Simulation summary

| Compound | Symmetry | Case | Theory | Remark | Result |
|---|---|---|---|---|---|
| hexagonal lanthana | - | Ge substituting for La complexed with interstitial H, charge +2, C1 symmetry, local vibrational mode: the highest of 3 found about its light atoms, mainly a stretch of O-H | r2SCAN | rough, as the stretch pulls hard on its neighbours | isotope shift of the harmonic wavenumber (D in place of the defect's H) -964.9 cm-1; harmonic H/D wavenumber ratio (D in place of the defect's H) 1.374; isotope shift of the harmonic wavenumber (¹⁸O in place of ¹⁶O at an O 0.97 Å from the defect's H) -11.5 cm-1 |
| alpha-SnO | P4/nmm | vacancy of Sn next to interstitial H, charge -1, C1 but nearly Cs symmetry, local vibrational mode: the 3rd highest of 3, a bend or wag of H across its bond to O | r2SCAN | - | isotope shift of the harmonic wavenumber (D in place of the defect's H) -173.7 cm-1; harmonic H/D wavenumber ratio (D in place of the defect's H) 1.313; isotope shift of the harmonic wavenumber (¹⁸O in place of ¹⁶O at an O 0.97 Å from the defect's H) -2.6 cm-1 |
| bixbyite In2O3 | Ia-3 | C on O's site next to Ti on In's site, charge +2, C1 symmetry, local vibrational mode: the 2nd highest of 2, mainly a stretch of Ti-C | r2SCAN | its lab check passed, but had no case like this | isotope shift of the harmonic wavenumber (¹³C in place of ¹²C at the defect's C) -19.0 cm-1; isotope shift of the harmonic wavenumber (⁴⁶Ti in place of ⁴⁸Ti at a Ti 2.00 Å from the defect's C) 2.4 cm-1 |
| monoclinic hafnia | - | C substituting for O complexed with La substituting for Hf, charge 0, at a 4-fold site of O, C1 symmetry, local vibrational mode: the highest of 2, mainly a stretch of O-C | r2SCAN | its lab check passed, but had no case like this | isotope shift of the harmonic wavenumber (¹³C in place of ¹²C at the defect's C) -22.6 cm-1; isotope shift of the harmonic wavenumber (¹⁸O in place of ¹⁶O at an O 1.41 Å from the defect's C) -23.9 cm-1 |
| 3C-silicon carbide | F$\bar{4}$3m, cubic | C self-interstitial, 3C polytype, charge +1, D2 but nearly D2d symmetry, local vibrational mode: the only one, mainly a stretch of C-C | r2SCAN | - | isotope shift of the harmonic wavenumber (¹³C in place of ¹²C at the defect's C) -30.7 cm-1; isotope shift of the harmonic wavenumber (¹³C in place of ¹²C at a C 1.31 Å from the defect's C) -30.7 cm-1 |
| CuAu-type In$_{0.5}$Ga$_{0.5}$As | - | interstitial H complexed with interstitial H, In and Ga in alternate (001) planes (the real alloy is mostly random), charge 0, Cs symmetry, local vibrational mode: the 2nd highest of 4, mainly a rattling of the whole H2 molecule | r2SCAN | less sure, as it changed much with one k-point | isotope shift of the harmonic wavenumber (D in place of H at both of the defect's H) -178.4 cm-1; harmonic H/D wavenumber ratio (D in place of H at both of the defect's H) 1.402 |
| diamond (carbon) | - | substitutional Ge complexed with the C self-interstitial, charge -1, Cs symmetry, local vibrational mode: the highest of 5 found about its light atoms, mainly a stretch of C-C | r2SCAN | the defect has a further local mode, which wasn't calculated | isotope shift of the harmonic wavenumber (¹³C in place of ¹²C at the defect's C) -37.3 cm-1; isotope shift of the harmonic wavenumber (¹³C in place of ¹²C at a C 1.32 Å from the defect's C) -29.0 cm-1 |
| 2H-WSe2 | P63/mmc | O on Se's site next to O on Se's site, 2H polytype, at the measured lattice, charge 0, D3h symmetry, local vibrational mode: the highest of 4, shared by the defect's O and O | r2SCAN | - | isotope shift of the harmonic wavenumber (¹⁸O in place of ¹⁶O at both of the defect's O) -38.2 cm-1 |
| cubic BAs | F-43m | C on As's site next to interstitial H, charge 0, C3v symmetry, local vibrational mode: the 9th highest of 9, degenerate, in a phonon gap | r2SCAN | its lab check passed, but had no case like this | isotope shift of the harmonic wavenumber (¹³C in place of ¹²C at the defect's C) -5.3 cm-1; isotope shift of the harmonic wavenumber (¹⁰B in place of ¹¹B at a B 1.42 Å from the defect's H) 10.1 cm-1 |
| diamond-cubic Ge | Fd-3m | As on Ge's site next to interstitial H, at the measured lattice, charge 0, C3v symmetry, local vibrational mode: the 2nd highest of 2, a bend or wag of H across its bond to Ge, 2-fold degenerate | r2SCAN | the cell may be too small | isotope shift of the harmonic wavenumber (D in place of the defect's H) -221.3 cm-1; harmonic H/D wavenumber ratio (D in place of the defect's H) 1.410 |
| zinc-blende GaAs | F-43m | Ga on As's site next to Si on As's site, charge -1, Cs symmetry, local vibrational mode: the 3rd highest of 3 | r2SCAN | the structure may be metastable in r2SCAN; a nearby empty level may soften the modes too much | isotope shift of the harmonic wavenumber (³⁰Si in place of ²⁸Si at the defect's Si) -8.2 cm-1 |
| cubic yttria | - | Hf substituting for Y complexed with Si substituting for Y, charge -2, C1 symmetry, local vibrational mode: the only one found about its light atoms, mainly a stretch of O-Si | r2SCAN | its lab check passed, but had no case like this | isotope shift of the harmonic wavenumber (³⁰Si in place of ²⁸Si at the defect's Si) -3.9 cm-1; isotope shift of the harmonic wavenumber (¹⁸O in place of ¹⁶O at an O 1.76 Å from the defect's Si) -20.5 cm-1 |